Calculated properties

At the hybrid DFT (HSE06) level, the (11-20) surface of Mg2Zn3Se2Te3 (R3m) (4.3 Å film) shows an E_surf of 0.24 J/m². At the DFT (r2SCAN) level, the (001) surface of Li3Ba2NbN4 (C2/c) (9.6 Å film) shows an E_surf of 0.93 J/m². According to hybrid DFT (HSE06), the (110) surface of VNi (P4/mmm) (5.3 Å film) (remark: doubtful: it includes the strain energy of another functional's geometry) has an E_surf of 2.84 J/m². According to DFT (PBEsol), tetragonal Hf3Mn2Ag(110) (No. 123) (6.6 Å film) has an E_surf of 2.13 J/m². At the DFT (PBEsol) level, tetragonal Pu2Pd2In(101) (No. 127) (3.5 Å film) (remark: not the ground state) shows an E_surf of 1.29 J/m². At the MACE-MPA-0 (machine-learned potential) level, cubic VRuCoGa(110) (No. 216) (6.2 Å film) shows an E_surf of 1.95 J/m². At the DFT (r2SCAN) level, tetragonal YSc2N3(100) (No. 129) (8.2 Å film) shows an E_surf of 2.64 J/m². According to PET-OMat-S (machine-learned potential), monoclinic NbW4(110) (No. 12) (8.5 Å film) has an E_surf of 3.35 J/m². At the SevenNet-l3i5 (machine-learned potential) level, monoclinic Sr2CuP2O8(001) (No. 12) (18.8 Å film) (remark: not the ground state) shows an E_surf of 0.37 J/m². At the DFT (r2SCAN) level, orthorhombic Ta5W6Mo(001) (No. 71) (13.5 Å film) shows an E_surf of 3.14 J/m². According to SG4, the (001) surface of Au6Ag5Ge (Immm) (6.1 Å film) (remark: doubtful: it includes the strain energy of another functional's geometry) has an E_surf of 1.19 J/m². According to DFT (r2SCAN), the (111) surface of CdO (Pm-3n) (7.2 Å film) has an E_surf of 0.66 J/m². As measured, CdO (Fm-3m) has a mean surface energy of 0.5 J/m² (rough surface enthalpy from heat of dissolution of powder, heat of solution calorimetry). At the HISS+SOC level, tetragonal HfAuAg(100) (No. 129) (8.6 Å film) (remark: doubtful: it includes the strain energy of another functional's geometry) shows an E_surf of 1.70 J/m². According to hybrid DFT (HSE06), tetragonal Na2CdGeO4(100) (No. 82) (5.1 Å film) (remark: doubtful: it includes the strain energy of another functional's geometry) has an E_surf of 0.80 J/m². At the BEEF-vdW level, monoclinic Ni3Cu7(110) (No. 12) (10.2 Å film) (remark: doubtful: it includes the strain energy of another functional's geometry) shows an E_surf of 1.75 J/m². At the DFT (r2SCAN) level, orthorhombic NpPt(010) (No. 63) (20.6 Å film) (remark: doubtful: it includes the strain energy of another functional's geometry) shows an E_surf of 1.33 J/m². According to DFT (r2SCAN), the (10-11) surface of Pd3S2 (R32) (17.5 Å film) has an E_surf of 0.61 J/m². According to DFT (r2SCAN), orthorhombic MgSc2In(110) (No. 47) (5.2 Å film) has an E_surf of 1.15 J/m². According to hybrid DFT (HSE06), orthorhombic Ti3Ru3Ni2Al2(010) (No. 38) (4.1 Å film) (remark: doubtful: it includes the strain energy of another functional's geometry) has an E_surf of 2.31 J/m². According to r²SCAN+SOC, the (010) surface of Zr2S3 (C2/m) (21.4 Å film) (remark: doubtful: it includes the strain energy of another functional's geometry) has an E_surf of 0.74 J/m². According to HSEsol, rhombohedral Sr4In2Ga(10-11) (No. 166) (4.8 Å film) (remark: doubtful: it includes the strain energy of another functional's geometry) has an E_surf of 0.64 J/m². At the DFT (PBEsol) level, hexagonal ThCd2(10-11) (No. 191) (15.9 Å film) shows an E_surf of 1.06 J/m². According to hybrid DFT (HSE06), the (111) surface of VCr (Fd-3m) (10.0 Å film) (remark: doubtful: it includes the strain energy of another functional's geometry) has an E_surf of 3.45 J/m². According to PET-MAD-S 1.6 (machine-learned potential), tetragonal ZrW2MoN2(110) (No. 99) (6.4 Å film) has an E_surf of 1.98 J/m². At the DFT (r2SCAN) level, the (10-11) surface of HfV6Sn6 (P6/mmm) (4.1 Å film) shows an E_surf of 1.37 J/m². According to hybrid DFT (HSE06), orthorhombic TiTaB3(001) (No. 63) (9.2 Å film) (remark: doubtful: it includes the strain energy of another functional's geometry) has an E_surf of 4.00 J/m². According to r²SCAN+SOC, the (100) surface of LaRu2GeSi (I4mm) (8.5 Å film) (remark: doubtful: it includes the strain energy of another functional's geometry) has an E_surf of 2.00 J/m². At the DFT (r2SCAN) level, Heusler TiCo2Si(110) (4.0 Å film) shows an E_surf of 2.32 J/m². At the HSEsol level, monoclinic Ca2Zn3In(010) (No. 8) (9.1 Å film) (remark: doubtful: it includes the strain energy of another functional's geometry) shows an E_surf of 1.00 J/m². According to PET-OMat-S (machine-learned potential), the (101) surface of Ca4SnP (P4/mmm) (8.2 Å film) has an E_surf of 0.40 J/m². According to r²SCAN+rVV10, tetragonal MnFe2PdNi2(110) (No. 123) (3.7 Å film) has an E_surf of 2.29 J/m². According to HSE03, rhombohedral Ru5Ni2(11-20) (No. 166) (4.0 Å film) (remark: doubtful: it includes the strain energy of another functional's geometry) has an E_surf of 2.73 J/m².